At the r²SCAN+U level, serrabrancaite (MnPO4·H2O) shows a mean Bader atomic volume of manganese of 8.0 Å^3, a mean Bader atomic volume of hydrogen of 1.5 Å^3, a mean Bader atomic volume of phosphorus of 2.8 Å^3 and a mean Bader atomic volume of oxygen of 15.1 Å^3.
According to r²SCAN+rVV10, AgAuIn2Se4 [I-42m] has a mean Bader atomic volume of silver of 23.5 Å^3, a mean Bader atomic volume of gold of 27.6 Å^3, a mean Bader atomic volume of indium of 21.5 Å^3 and a mean Bader atomic volume of selenium of 31.2 Å^3.
According to r²SCAN, In8Ga [I4/mmm] has a mean Bader atomic volume of indium of 25.6 Å^3 and a mean Bader atomic volume of gallium of 22.9 Å^3.
At the r²SCAN+rVV10 level, C30H24CoN4O14 [P-1] shows a mean Bader atomic volume of nitrogen of 9.3 Å^3, a mean Bader atomic volume of hydrogen of 4.5 Å^3, a mean Bader atomic volume of cobalt of 9.0 Å^3, a mean Bader atomic volume of carbon of 9.4 Å^3 and a mean Bader atomic volume of oxygen of 16.3 Å^3.
According to r²SCAN, Sr2CuTiS5 [Cmc21] has a mean Bader atomic volume of strontium of 18.0 Å^3, a mean Bader atomic volume of copper of 12.7 Å^3, a mean Bader atomic volume of titanium of 9.3 Å^3 and a mean Bader atomic volume of sulfur of 27.0 Å^3.
According to r²SCAN, Y5Ge3O [P63/mcm] has a mean Bader atomic volume of yttrium of 16.1 Å^3, a mean Bader atomic volume of germanium of 33.0 Å^3 and a mean Bader atomic volume of oxygen of 14.0 Å^3.
At the r²SCAN level, LiNbAs2O7 [P1] shows a mean Bader atomic volume of lithium of 3.6 Å^3, a mean Bader atomic volume of niobium of 9.5 Å^3, a mean Bader atomic volume of arsenic of 11.9 Å^3 and a mean Bader atomic volume of oxygen of 15.5 Å^3.
At the r²SCAN level, FeCu3Al4 [P4/mmm] shows a mean Bader atomic volume of iron of 19.3 Å^3, a mean Bader atomic volume of copper of 17.5 Å^3 and a mean Bader atomic volume of aluminum of 7.2 Å^3.